Simulation summary

r2SCANh, of the electrons alone, at long wavelengths predicts that Rb₂CdSiTe₂Se₂ (space group #42) has a birefringence δ of 0.407 and an index of refraction (n) of 2.222.